First-principles data

Task: estimate the DFT (r2SCAN) result for the Σ3 (112)[1-10] symmetric tilt grain boundary in CsCl-type NiAl (pulled along its normal at 0 K with the lateral lattice held, 44-site bicrystal 4.0 Å across at its narrowest with boundaries 13 Å apart, 450 eV cutoff, strain counted from the clean bicrystal's length).
Answer: distance between the Ni-Ni neighbours that the load stretches most (at 0% strain) 2.52 Å and radius of the largest void, to the nearest nucleus (at 0% strain) 1.8 Å